Simulation summary

a shorted capacitor of wurtzite AlN (0001) between Si-ended NiSi2(001) electrodes, 8 cation planes thick, fluorite-type NiSi2 strained to fit the film, abrupt single-domain model
functional: r²SCAN+rVV10
remark: not checked against measurements; an electrode reconstructed
zero-field out-of-plane polarisation of the structure at the film centre, referenced to the layered hexagonal structure: 137.2 μC cm⁻²
displacement field D in the middle of the film: 139.0 μC cm⁻²
out-of-plane lattice strain in the center of the film relative to bulk under the same in-plane strain: 0.1 %

wurtzite Al0.75Sc0.25N(0001) capacitor with Ti-terminated TiB2(0001) electrodes under short-circuit boundary conditions, film thickness: 8 cation planes, alloy order: zigzag minority-cation chains, electrodes: AlB2-type TiB2 strained to the film, interfaces: abrupt, single domain
functional: r²SCAN+rVV10
remark: not checked against measurements; the electrode is strained by up to 6.8%
zero-field out-of-plane polarisation of the structure at the film centre, referenced to the layered hexagonal structure: 119.4 μC cm⁻²
displacement field D in the middle of the film: 120.7 μC cm⁻²
out-of-plane lattice strain in the center of the film relative to bulk under the same in-plane strain: 0.2 %

a shorted capacitor of tetragonal (P4mm) PbTiO3 (001) between SrO-ended SrRuO3(001) electrodes, 21 cation planes thick, ending in TiO2, cubic perovskite SrRuO3 strained to fit the film, abrupt single-domain model
functional: r²SCAN+rVV10
remark: not checked against measurements; carriers spilled into the film in r2SCAN+rVV10, so barriers and fields reflect a pinned band edge, not the interface
zero-field polarization Pz of the local structure in the middle of the film: 53.3 μC cm⁻²

tetragonal P4mm BaTiO3(001) slab between two Co-terminated CoAl(001) contacts held at the same potential, 16 cation planes thick, ending in TiO2 below and BaO above, CsCl-type CoAl strained to fit the film, abrupt single-domain model, polarized away from the top interface
functional: r²SCAN+rVV10
remark: not checked against measurements; carriers spilled into the film in r2SCAN+rVV10, so barriers and fields reflect a pinned band edge, not the interface
zero-field polarization Pz of the local structure in the middle of the film: 27.8 μC cm⁻²

a shorted capacitor of tetragonal (P4mm) BaTiO3 (001) between RuO2-ended SrRuO3(001) electrodes, 17 cation planes thick, ending in BaO, cubic perovskite SrRuO3 strained to fit the film, abrupt single-domain model, with Pb in place of all the outermost cations at its top interface, polarized away from the top interface
functional: r²SCAN+rVV10
remark: not checked against measurements; a band edge is near the Fermi level in r2SCAN+rVV10, so carriers may spill into the film
zero-field polarization Pz of the local structure in the middle of the film: 24.9 μC cm⁻²
displacement field D in the middle of the film: 23.9 μC cm⁻²

short-circuited capacitor of tetragonal P42/nmc HfO2(100) with Si-terminated CoSi2(001) electrodes, 8 cation planes thick, clamped to the polar phase's lattice, pseudocubic indices, fourfold axis in the plane along the polar phase's long axis, fluorite-type CoSi2 strained to fit the film, abrupt single-domain model
functional: r²SCAN+rVV10
remark: not checked against measurements; the electrode is strained by up to 5.6%; the film's middle turned polar
zero-field OOP polarization of the mid-film geometry (ref. cubic fluorite): 0.0 μC cm⁻²
displacement field D in the middle of the film: 0.0 μC cm⁻²
out-of-plane lattice strain in the center of the film relative to bulk under the same in-plane strain: -0.3 %

short-circuited Re(0001)/wurtzite AlN(0001)/Re(0001) capacitor, 8 cation planes thick, hcp Re strained to fit the film, abrupt single-domain model
functional: r²SCAN+rVV10
remark: not checked against measurements
zero-field out-of-plane polarisation of the structure at the film centre, referenced to the layered hexagonal structure: 135.8 μC cm⁻²
displacement field D in the middle of the film: 136.4 μC cm⁻²
out-of-plane lattice strain in the center of the film relative to bulk under the same in-plane strain: 0.0 %
mean out-of-plane polar cation–anion displacement δz in the bulk crystal: 0.59 angstrom

slab of Pca2_1 ZrO2(111) in contact on both sides with the (111) surface of short-circuited molybdenum electrodes, 6 cation layers thick, bcc Mo strained to match the film, single domain with abrupt interfaces, polarization relative to cubic fluorite
functional: r²SCAN+rVV10
remark: not checked against measurements; the electrode is strained by up to 6.8%
zero-field OOP polarization of the mid-film geometry (ref. cubic fluorite): 37.6 μC cm⁻²
displacement field D in the middle of the film: 38.8 μC cm⁻²
out-of-plane lattice strain in the center of the film relative to bulk under the same in-plane strain: -0.2 %

tetragonal PbZr0.5Ti0.5O3(001) film (space group P4mm) between two short-circuited IrO2-terminated SrIrO3(001) electrodes, 17 cation planes thick, ending in PbO, ordered alloy, cubic perovskite SrIrO3 strained to fit the film, abrupt single-domain model
functional: r²SCAN+rVV10
remark: not checked against measurements
zero-field polarization Pz of the local structure in the middle of the film: 76.4 μC cm⁻²
out-of-plane lattice strain in the center of the film relative to bulk under the same in-plane strain: -0.7 %
mean out-of-plane polar cation–anion displacement δz in the bulk crystal: 0.42 angstrom

short-circuited metal-insulator-metal stack (metal: Cu(111), insulator: wurtzite Al0.75Sc0.25N(0001)), tFE = 8 cation layers, ordered alloy (minority-cation zigzag chains), Cu (fcc) strained to the FE, abrupt interfaces, single domain
functional: r²SCAN+rVV10
remark: not checked against measurements
zero-field out-of-plane polarisation of the structure at the film centre, referenced to the layered hexagonal structure: 117.2 μC cm⁻²
displacement field D in the middle of the film: 117.4 μC cm⁻²
out-of-plane lattice strain in the center of the film relative to bulk under the same in-plane strain: 0.1 %
mean out-of-plane polar cation–anion displacement δz in the bulk crystal: 0.55 angstrom

short-circuited metal-insulator-metal stack (metal: Pt(111), insulator: wurtzite Al0.67Sc0.33N(0001)), 8 cation planes thick, ordered alloy with zigzag chains of the rarer cation, fcc Pt strained to fit the film, abrupt single-domain model, with 1/3 N added for each outermost cation at its top interface, polarized toward the top interface
functional: r²SCAN+rVV10
remark: not checked against measurements
zero-field out-of-plane polarisation of the structure at the film centre, referenced to the layered hexagonal structure: 107.3 μC cm⁻²
displacement field D in the middle of the film: 108.3 μC cm⁻²
out-of-plane lattice strain in the center of the film relative to bulk under the same in-plane strain: 0.1 %
mean out-of-plane polar cation–anion displacement δz in the bulk crystal: 0.50 angstrom

(001)-oriented polar orthorhombic Hf0.5Zr0.5O2 (space group Pca2_1) between short-circuited (110)-oriented molybdenum electrodes, tFE = 4 cation layers, cation-ordered, Mo (bcc) strained to the FE, abrupt interfaces, single domain, P referenced to Fm-3m fluorite
functional: r²SCAN+rVV10
remark: not checked against measurements; rough, as the film has no bulk-like middle
zero-field OOP polarization of the mid-film geometry (ref. cubic fluorite): 52.8 μC cm⁻²
out-of-plane lattice strain in the center of the film relative to bulk under the same in-plane strain: -0.2 %

a shorted capacitor of polar (Pca21) ZrO2 (111) between Ni(111) electrodes, 6 cation planes thick, fcc Ni strained to fit the film, abrupt single-domain model, polarization counted from cubic fluorite
functional: r²SCAN+rVV10
remark: not checked against measurements
zero-field OOP polarization of the mid-film geometry (ref. cubic fluorite): 33.1 μC cm⁻²
displacement field D in the middle of the film: 33.5 μC cm⁻²
out-of-plane lattice strain in the center of the film relative to bulk under the same in-plane strain: 0.0 %
mean out-of-plane polar cation–anion displacement δz in the bulk crystal: 0.17 angstrom

(001)-oriented polar orthorhombic Hf0.5Zr0.5O2 (space group Pca2_1) between short-circuited oxygen-terminated RuO2(100) electrodes, 4 cation planes thick, ordered alloy, rutile RuO2 strained to fit the film, abrupt single-domain model, polarization counted from cubic fluorite, polarity named as it started
functional: r²SCAN+rVV10
remark: not checked against measurements; rough, as the film has no bulk-like middle; the film distorted out of its phase
zero-field OOP polarization of the mid-film geometry (ref. cubic fluorite): 5.7 μC cm⁻²
out-of-plane lattice strain in the center of the film relative to bulk under the same in-plane strain: 1.3 %

(001)-oriented polar orthorhombic HfO2 (space group Pca2_1) between short-circuited (110)-oriented niobium electrodes, 8 cation layers thick, bcc Nb strained to match the film, single domain with abrupt interfaces, polarization relative to cubic fluorite
functional: r²SCAN+rVV10
remark: not checked against measurements
zero-field OOP polarization of the mid-film geometry (ref. cubic fluorite): 58.1 μC cm⁻²
displacement field D in the middle of the film: 58.6 μC cm⁻²
out-of-plane lattice strain in the center of the film relative to bulk under the same in-plane strain: -0.3 %
mean out-of-plane polar cation–anion displacement δz in the bulk crystal: 0.29 angstrom

short-circuited metal-insulator-metal stack (metal: Au(111), insulator: wurtzite GaN(0001)), 8-cation-layer film, fcc Au electrodes strained to the film's lattice, monodomain, sharp interfaces
functional: r²SCAN+rVV10
remark: not checked against measurements
zero-field out-of-plane polarisation of the structure at the film centre, referenced to the layered hexagonal structure: 131.7 μC cm⁻²
displacement field D in the middle of the film: 129.3 μC cm⁻²
out-of-plane lattice strain in the center of the film relative to bulk under the same in-plane strain: -0.3 %
mean out-of-plane polar cation–anion displacement δz in the bulk crystal: 0.64 angstrom